| Formula | Symmetry | Theory | Result | expt. |
|---|---|---|---|---|
| PaGaSr₂O₆ | P2₁/c | HSE06 | calculated lowest direct bandgap 5.20 eV | - |
| CrMg₂PSe | P4/nmm | r2SCAN+rVV10 | calculated lowest direct bandgap 0.19 eV | - |
| SbAs2Te3I3 | C2/m | HSE06 | calculated lowest direct bandgap 1.22 eV | - |
| VIrO₄ | I4₁md | HSE06 | calculated lowest direct bandgap 0.89 eV | - |
| Mg₂AsN₃ | Cmc2₁ | HSE06 | calculated lowest direct bandgap 4.29 eV; volumetric mass density 3.85 g/cm^3; E_hull (compound itself excluded from the hull) -87 meV atom⁻¹ | - |
| VCrO₃ | R3̄ | r2SCAN+U | calculated lowest direct bandgap 1.25 eV | - |
| Hf₃Sc₄O₁₂ | R3 | HSE06 | calculated lowest direct bandgap 6.08 eV | - |
| LaCl₂F | P6₃/mmc | HSE06 | calculated lowest direct bandgap 5.88 eV | - |
| LaMn2O5(OH) | Cm | r2SCAN+rVV10 | calculated lowest direct bandgap 2.43 eV | - |
| BiTeF | R-3m | HSE06 | calculated lowest direct bandgap 1.80 eV | - |
| OsNaK₂O₆ | Imm2 | r2SCAN | calculated lowest direct bandgap 1.47 eV | - |
| LiCl | P6₃/mmc | PBE | calculated lowest direct bandgap 5.58 eV | LiCl (NaCl structure, Fm-3m): band gap 9.4 eV |